Computed values

compound & symmetry & theory & mean electron effective mass [m_e] \\
\hline
trigonal Sr₂CaTe₃ & P3̄m1 & OFR2 & 0.36 \\